crystal & space group & method & result \\
\hline
Sc$_{5}$Co$_{4}$In & P4/mmm & r2SCAN & avg. Bader vol. (Sc) 11.3 Å3; avg. Bader vol. (Co) 21.2 Å3; avg. Bader vol. (In) 28.8 Å3 \\
Na$_{3}$Tl$_{3}$VI$_{8}$ & R$\bar{3}$m & r2SCAN+U+rVV10 & avg. Bader vol. (Na) 10.2 Å3; avg. Bader vol. (Tl) 33.6 Å3; avg. Bader vol. (V) 14.1 Å3; avg. Bader vol. (I) 50.5 Å3 \\
Y$_{2}$AlSe & Cmcm & r2SCAN & avg. Bader vol. (Y) 17.6 Å3; avg. Bader vol. (Al) 30.6 Å3; avg. Bader vol. (Se) 32.8 Å3 \\
KNaEuTaO5 & P4/nmm & r2SCAN & avg. Bader vol. (K) 19.9 Å3; avg. Bader vol. (Na) 8.0 Å3; avg. Bader vol. (Eu) 14.9 Å3; avg. Bader vol. (Ta) 10.5 Å3; avg. Bader vol. (O) 15.9 Å3 \\
CsCdCrCl$_{6}$ & P312 & r2SCAN+U+rVV10 & avg. Bader vol. (Cs) 38.6 Å3; avg. Bader vol. (Cd) 15.8 Å3; avg. Bader vol. (Cr) 9.2 Å3; avg. Bader vol. (Cl) 30.9 Å3 \\
Ti$_{2}$V$_{4}$Zn$_{3}$N$_{3}$ & C2/c & r2SCAN & avg. Bader vol. (Ti) 10.6 Å3; avg. Bader vol. (V) 9.9 Å3; avg. Bader vol. (Zn) 17.1 Å3; avg. Bader vol. (N) 10.0 Å3 \\
CaAl$_{2}$GeO$_{6}$ & C2/c & r2SCAN & avg. Bader vol. (Ca) 12.4 Å3; avg. Bader vol. (Al) 3.4 Å3; avg. Bader vol. (Ge) 8.1 Å3; avg. Bader vol. (O) 15.8 Å3 \\
MgRhAu & Cm & r2SCAN & avg. Bader vol. (Mg) 5.3 Å3; avg. Bader vol. (Rh) 20.8 Å3; avg. Bader vol. (Au) 21.2 Å3 \\
Na5P3O10·6H2O & P-1 & r2SCAN+rVV10 & avg. Bader vol. (Na) 8.6 Å3; avg. Bader vol. (H) 1.9 Å3; avg. Bader vol. (P) 2.9 Å3; avg. Bader vol. (O) 18.0 Å3 \\
rocksalt TlBr & - & r2SCAN+rVV10 & avg. Bader vol. (Tl) 32.9 Å3; avg. Bader vol. (Br) 39.0 Å3 \\
Ti$_{3}$Fe$_{2}$Sn$_{3}$ & P$\bar{6}$2m & r2SCAN & avg. Bader vol. (Ti) 11.3 Å3; avg. Bader vol. (Fe) 16.6 Å3; avg. Bader vol. (Sn) 23.5 Å3 \\
wurtzite-stannite Cu$_{2}$MgSiS$_{4}$ & - & r2SCAN & avg. Bader vol. (Cu) 13.9 Å3; avg. Bader vol. (Mg) 6.4 Å3; avg. Bader vol. (Si) 6.0 Å3; avg. Bader vol. (S) 27.2 Å3 \\